r2SCAN ΔSCF on r2SCAN+rVV10 geometries run on hydroxylated (0001) slab of wurtzite ZnO (bridging OH: 5.6 nm⁻²), surface O atom (bonded to H and 2 Zn; accepting an H bond from O; 0.2 Å above the adsorbate-free surface's top heavy atom) beside the adsorbed product of the step O-H* + InMe3 → O-InMe2* + CH4, θ = 0.92 nm⁻² (remark: its lab check passed, but had no case like this; the slab has an unscreened polarization field; the product may have lower forms) finished: final-state relaxation term in BE(O 1s) − BE(substrate O 1s) = 1.04 eV